First-principles data

[r2SCAN] cubic CaF2, La on the Ca site (La_Ca), net spin moment: 0 μB for charge -1, 1 μB for charge -2 (remark: one charge would lose its carrier to a band; such energies were too low in their lab check): vertical photoionization energy (electron release from charge -2) = 0.85 eV, vertical emission energy if radiative (hole capture at charge -2) = 7.18 eV
[HSE06 on r2SCAN geometries] In-Ga-Zn oxide (amorphous, 10:1:1 metal atomic ratio), O atom (bonded to 2 In and 1 Ga; 3.41 Å from the defect) at interstitial H (charge +1; as a hydroxyl; nearest metals In at 2.5 Å, In at 2.6 Å, In at 2.6 Å, In at 2.8 Å and In at 3.1 Å) (remark: such values missed their lab check; a learned potential made the glass; includes a lasting rearrangement of the glass): quadrupole coupling C_Q of ¹⁷O = 5.29 MHz
[PBEsol ΔSCF on r2SCAN+rVV10 geometries] hydroxylated m-ZrO2(-111) at a bridging OH coverage of 4.5 nm⁻², C atom (bonded to 3 H and N; one of 6 alike) of intact adsorbed HfCp(NMe2)3, adsorbed at a surface density of 0.75 × 10¹⁴ per cm² (remark: its lab check passed, but had no case like this; partly dissociated, with a bond stretched by over 18%; at best metastable, as a reacted form is lower; a bond of the surface opens): core-level C 1s binding energy (from the vacuum level of the adsorbate-free surface, calibrated to one measured line) = 289.59 eV
[r2SCAN+rVV10] hydroxylated (101) face of α-cristobalite SiO2 with 4.9 OH nm⁻² present as single silanols, loss peak (mostly the antisymmetric Si-O stretch of O bonded to two Si) in the infrared difference spectrum (after less before, reacting groups only, field normal to the surface, 20 cm-1 line width) of the step O-SiMe3* + Si2Cl6 → O-Si(SiCl3)Cl2* + SiMe3Cl (earlier: SiMe3(NMe2) binds at O-H and loses NMe2 as HNMe2; SiCl3 = trichlorosilyl), 1.6 nm² supercell (remark: not checked against measurements; the product may have lower forms): infrared intensity lost (per cell, as that of one line of the same height) = 370 km/mol
[rev-vdW-DF2 on r2SCAN+rVV10 geometries] one O2 molecule on free-standing monolayer h-BN with a ten-atom, two-ring pore whose 8 edge atoms are each terminated by one H, in the vdW physisorption well on the side called upper, the two sides of the relaxed defect not being equivalent (remark: the molecule can also react with the sheet): net spin moment = 2 μB
[RPBE on r2SCAN geometries] V2N [P-31m], Ca diffusion via vacancies, substituting for V, as a complex with a vacant V site (remark: not checked against measurements; activation energies built on it missed their lab check): migration barrier (in all three dimensions) = 3.29 eV, top of the highest hop in which the guest moves (above the lowest guest-vacancy pair) = 3.16 eV
[r2SCAN molecular dynamics] MoS2 monolayer with S partially exchanged for F (2.9 × 10¹⁴ cm⁻²), recoil ejection of MoF from the surface, collective outward surface-normal recoil of 14.24 eV on MoF with its co-shared ligands, 5 Mo-S and 1 F-Mo substrate bonds, Mo 1.53 Å below the highest atom, 1.40 nm² cell, 0 K, one trajectory: kinetic energy of the MoF along the normal (at 10.66 fs) = 11.35 eV, kinetic energy of the MoF along the normal (at 24.28 fs) = 6.49 eV, kinetic energy of the MoF along the normal (at 40.89 fs) = 5.04 eV, kinetic energy of the MoF along the normal (at 59.12 fs) = 4.77 eV, kinetic energy of the MoF along the normal (at 78.47 fs) = 4.34 eV, kinetic energy of the MoF along the normal (at 94.81 fs) = 3.79 eV
[HSE06] rhombohedral perovskite AlLaO3, Au in an interstitial position (Au_i) (remark: a further charge may be stable; a lower state may be missing; the guest may have taken a host atom's site; this method missed its lab check): lowest stable charge = -1 e